Simulation summary

Si3H8(ads) → SiH3SiH2(ads) + SiH3(ads) on the Si-terminated (110) surface of Mo3Si at a PF3 precoverage of 3.7 nm⁻², 1.35 nm² cell / RPBE//rev-vdW-DF2 (remark: not checked against measurements; the layer rearranges into a higher form than its reference, and a lower one may exist) / ΔEr (each adsorbed species calculated separately): -0.64 eV
amorphous In-Ga-Zn oxide (In:Ga:Zn = 1:3:6), O atom (bonded to 1 In, 1 Ga and 1 Zn; 2.84 Å from the defect) at an O vacancy with one H 2.9 Å away (charge -1; as H on metal; the missing O was bonded to 1 Ga and 2 Zn; the metals nearest to the vacant site are Ga at 1.5 Å, Zn at 1.7 Å, Zn at 1.8 Å, Zn at 2.7 Å and Ga at 3.3 Å) / HSE06 on r²SCAN geometries (remark: such values missed their lab check; a learned potential made the glass; metals trap two of the electrons, and in HSE06 such forms are almost never as stable as charge +1) / electric quadrupole coupling constant C_Q of the O-17 nucleus: 4.80 MHz
free-standing (101)-oriented anatase TiO2 film (I41/amd, 6 cation layers thick), 2×1 cell, bare, doped with 1 Ge for Ti per 39 Å² cell, dopants in the middle layers / r²SCAN on r²SCAN+rVV10 geometries (remark: not checked against measurements) / solution energy (taking up rutile GeO2 and giving off rutile TiO2): 0.353 eV per Ge / abs. change in face-to-face E_vac offset (doped vs. undoped): 0.02 eV
OH-terminated α-cristobalite SiO2(101) bearing 4.9 single Si–OH groups per square nanometer, C atom (in C6H16HfN2O; bonded to 3 H and N; one of 2 alike) of the adsorbed product of the step O-Hf(NEtMe)3* + O → O-HfO(NEtMe)2* + NEtMe (earlier: Hf(NEtMe)4 binds at O-H and loses NEtMe as HNEtMe), coverage 0.61 per nm² / r²SCAN ΔSCF on r²SCAN+rVV10 geometries (remark: not checked against measurements; the product may have lower forms) / core-level C 1s binding-energy shift relative to C bonded to 3 H and N in gaseous Hf(NEtMe)4, a mean over 4 such atoms: 0.50 eV / initial-state C 1s binding energy shift vs. C bonded to 3 H and N in gas-phase Hf(NEtMe)4, mean of 4 such atoms: 1.11 eV / ΔEFS for C 1s relative to C bonded to 3 H and N in gaseous Hf(NEtMe)4, mean of 4 such atoms: -0.61 eV
clean (2×2)-reconstructed GaAs(111)B surface, reaction H2O(g) → OH* + H* (dissociative adsorption) at two atoms of one trimer (bare As and bare As), 1.66 nm² cell / HSE06-D3(BJ)//r²SCAN+rVV10 (remark: not checked against measurements; other bonds change too) / ΔE_rxn from the separated reactants to the product: 1.95 eV
Mg-for-Si substitution at the CSL interface of tetragonal WSi2(110) and TiN(111) (Ti-terminated), one solute atom per 0.71 nm², matched at 4:9 surface cells, rotated by 0.2°, TiN strained by 1.2% and 0.4% / DFT-r2SCAN (remark: not checked against measurements; an idealized interface, with no sites tried inside the TiN; the conductor would break within itself first) / E_seg,FS (substitutional site in bulk WSi2, solute on the WSi2 fracture surface, negative if favourable): -0.90 eV
amorphous In-Ga oxide (In:Ga = 2:1), O atom (bonded to 2 In and 1 Ga; 3.53 Å from the defect) at an O vacancy holding two H (charge +2; as one H on metal and a hydroxyl; the missing O was bonded to 1 In and 2 Ga; nearest metals Ga at 1.8 Å, Ga at 2.0 Å, In at 2.6 Å, In at 3.3 Å and In at 3.3 Å) / DFT-r2SCAN (remark: not checked against measurements; a learned potential made the glass; includes a lasting rearrangement of the glass; without the cell's charged background, about 0.2 eV higher per unit of positive charge; with the core hole its sign may differ) / O 1s XPS binding energy shift (initial-state approximation) referenced to the mean of all O sites in the defect-free film: -0.43 eV / initial-state contribution to the O 1s binding energy shift, referenced to the same atom with no defect present: 0.09 eV
a free-standing (100) film of 6 cation layers cut from polar orthorhombic (Pca21) ZrO2, polar axis c, 1×2 cell, bare, doped with 1 Be for Zr and 1 O vacancy per 51 Å² cell, dopants in the second cation layer / r²SCAN+rVV10 (remark: this method missed its lab check; the doped film is only metastable with the dopants in the middle; includes a rearrangement of a face with the dopants in the middle) / segregation energy of Be from the film's middle, negative if favorable: -0.722 eV per Be